Calculated properties

Ba2Cu4Zn5 [C2/m], (100) surface, 5.1 Å thick layer | optPBE-vdW (remark: doubtful: it includes the strain energy of another functional's geometry) | surface energy: 0.7 J/m²